First-principles data

CuO<sub>8</sub>Pd<sub>4</sub> (#160) / WC (remark: doubtful: it includes the strain energy of another functional's geometry) / heat of formation -0.30 eV/atom
Mg<sub>2</sub>Rh<sub>4</sub>Si<sub>3</sub>SnY<sub>2</sub> (#8) / BEEF-vdW (remark: doubtful: it includes the strain energy of another functional's geometry) / heat of formation -0.77 eV/atom
AsNSr<sub>2</sub>Zn (#11) / r2SCAN meta-GGA / heat of formation -0.99 eV/atom
HfSnZnN (Cmcm) / PET-OMAD-S (machine-learned potential) / heat of formation -0.34 eV/atom
zirconium tungstate (ZrW<sub>2</sub>O<sub>8</sub>) (#164) / DFT-LDA (remark: doubtful: it includes the strain energy of another functional's geometry) / heat of formation -2.73 eV/atom
V4Pd (Fmmm) / SG4 (remark: doubtful: it includes the strain energy of another functional's geometry) / heat of formation -0.09 eV/atom
C<sub>4</sub>MoTi<sub>3</sub> (#139) / BEEF-vdW (remark: doubtful: it includes the strain energy of another functional's geometry) / heat of formation -0.70 eV/atom
Sc2Se3 (R-3c) / AM05 (remark: doubtful: it includes the strain energy of another functional's geometry) / heat of formation -1.72 eV/atom
Hg<sub>4</sub>SSe<sub>3</sub> (#6) / r2SCAN+D3(BJ) / heat of formation -0.21 eV/atom
HfTa4Ir5 (P4/mmm) / r2SCAN+SOC (remark: doubtful: it includes the strain energy of another functional's geometry) / heat of formation -0.68 eV/atom
CoPdNi5 (R3m) / r2SCAN meta-GGA / heat of formation 0.06 eV/atom
MgPdGa (Pnma) / HSE06 hybrid DFT (remark: doubtful: it includes the strain energy of another functional's geometry) / heat of formation -0.70 eV/atom
La<sub>6</sub>N<sub>2</sub>Sn<sub>3</sub> (#139) / SCAN (remark: doubtful: it includes the strain energy of another functional's geometry) / heat of formation -1.17 eV/atom
SSe<sub>2</sub>Sn<sub>3</sub>TaTe<sub>5</sub> (#6) / rev-vdW-DF2 / heat of formation -0.28 eV/atom
AgRhTe<sub>4</sub> (#10) / optB86b-vdW (remark: doubtful: it includes the strain energy of another functional's geometry) / heat of formation -0.19 eV/atom
CdHg<sub>2</sub>S<sub>2</sub>Se (#36) / SG4 (remark: doubtful: it includes the strain energy of another functional's geometry) / heat of formation -0.27 eV/atom
PdScY (#62) / DFT (PBEsol) / heat of formation -0.65 eV/atom
CNTaTi (#160) / SevenNet-l3i5 (machine-learned potential) / heat of formation -1.13 eV/atom
monoclinic Mo2SSeTe2 (C2/m, #12) / PET-MAD-S 1.6+D3(BJ) (machine-learned potential) / heat of formation -0.56 eV/atom
CuPd5AuSn (Amm2) / BLYP (remark: doubtful: it includes the strain energy of another functional's geometry) / heat of formation -0.15 eV/atom
CGaHf<sub>3</sub> (#63) / rMS-RPBEl (remark: doubtful: it includes the strain energy of another functional's geometry) / heat of formation -0.73 eV/atom
Br<sub>2</sub>O<sub>2</sub>Pb<sub>4</sub>S (#12) / HSE06 hybrid DFT / heat of formation -1.00 eV/atom
Cd<sub>2</sub>NbO<sub>7</sub>Ta (#8) / SevenNet-0 (machine-learned potential) / heat of formation -2.17 eV/atom
CsHSe (#11) / MACE-MPA-0 (machine-learned potential) / heat of formation -0.76 eV/atom [measured: CsHSe (Pm-3m): formation enthalpy = -36.7 kcal/mol (298 K)]
Ba2Sr3Ca4 (C2/m) / vdW-DF3-opt1 (remark: doubtful: it includes the strain energy of another functional's geometry) / heat of formation 0.04 eV/atom
Cu<sub>3</sub>Ni<sub>6</sub>SbSn<sub>2</sub> (#164) / optPBE-vdW (remark: doubtful: it includes the strain energy of another functional's geometry) / heat of formation -0.08 eV/atom
HfZrS4 (C2/c), sheet, 1 layer / r2SCAN+D3(BJ)+SOC (remark: doubtful: it includes the strain energy of another functional's geometry) / heat of formation -1.80 eV/atom
As<sub>3</sub>Ga<sub>4</sub>In<sub>4</sub>Sb<sub>5</sub> (#8) / HSE06 hybrid DFT / heat of formation -0.27 eV/atom
Cu<sub>2</sub>O<sub>8</sub>Ru<sub>3</sub> (#12) / DFT-LDA (remark: doubtful: it includes the strain energy of another functional's geometry) / heat of formation -1.16 eV/atom
TaW<sub>4</sub> (#87) / HSE06 hybrid DFT (remark: doubtful: it includes the strain energy of another functional's geometry) / heat of formation -0.08 eV/atom
Mg<sub>4</sub>NbO<sub>9</sub>Ta (#158) / r2SCAN meta-GGA / heat of formation -3.10 eV/atom
Au3Al2 (R-3m) / r2SCAN meta-GGA / heat of formation -0.26 eV/atom